Simulation summary

compound	case	theory	remark	Si 2p3/2 BE (vs. EF, one-point calibration to experiment) [eV]	XPS chemical shift of Si 2p3/2 from the substrate component [eV]	initial-state contribution to the substrate-referenced silicon 2p3/2 binding-energy shift [eV]	core-hole screening contribution to the Si 2p3/2 BE shift relative to the substrate signal [eV]
CoSi2(111) without adsorbates, its outer trilayer consisting of one Co plane between two Si planes	surface Si atom (bonded to 4 Co and 2 Si, and to P of the adsorbate; 1.5 Å below the adsorbate-free surface's top heavy atom) beside reacted PCl3 (split into P (on Co and Si), 2 × Cl (on Si) and Cl (on Co and Si)), adsorbate coverage of 0.91 per nm²	r²SCAN ΔSCF on r²SCAN+rVV10 geometries	its lab check passed, but had no case like this; other products may be lower	99.60	0.21	0.19	0.02